First-principles data

Crystal	System	Method	Remark	Result
thermal ALD of Ni2Si on Ni-terminated δ-Ni2Si(100) (axes b < a < c) from Ni(Me-amd)2, then SiH4	doses: 10 Pa for 2 s then 100 Pa for 10 s, with 5 s purges, Me-amd: N,N'-dimethylacetamidinate	a mean-field microkinetic model on RPBE//rev-vdW-DF2 (worse than guessing on published processes)	this model missed its lab check; growth from the precursor alone may be false; the precursor already loosens a ligand as it lands; the model has no sink for the precursor's carbon, so any that stays limits growth; saturation is unsure, as dense layers rebuild the surface; unlimited, CVD-like growth from an endless supply of gas, off the film's composition	net GPC (Ni, 400 °C) 130000 atoms/nm²; net GPC (Si, 400 °C) 150000 atoms/nm²
thermal ALD of NiSi2 on Si-terminated NiSi2(111) from Ni(acac)2, then SiH3CH3	doses: 10 Pa for 2 s then 100 Pa for 10 s, with 5 s purges, acac: acetylacetonate	a mean-field microkinetic model on r²SCAN+rVV10//rev-vdW-DF2 (worse than guessing on published processes)	this model missed its lab check; the model has no sink for the precursor's carbon, so any that stays limits growth; saturation is unsure, as dense layers rebuild the surface; no growth of NiSi2, with solid SiO2 favoured; that may be false, as this functional puts deposition too far uphill; not yet steady	net GPC (Ni, 200 °C) 0.00 atoms/nm²; net GPC (Si, 200 °C) 0.0070 atoms/nm²
NiSi thermal ALD on Ni/Si-terminated NiSi(111) using CpNi(NO) followed by SiH₂I₂	doses: 10 Pa for 2 s then 100 Pa for 10 s, with 5 s purges	a mean-field microkinetic model on rev-vdW-DF2 (worse than guessing on published processes)	this model missed its lab check; the model has no sink for the precursor's carbon, so any that stays limits growth; some by-products' volatility is assumed; saturation is unsure, as dense layers rebuild the surface; no growth of NiSi, with solid SiO2 favoured; that may be false, as this functional puts deposition too far uphill	net GPC (Ni, 200 °C) 0.033 atoms/nm²; net GPC (Si, 200 °C) 0.065 atoms/nm²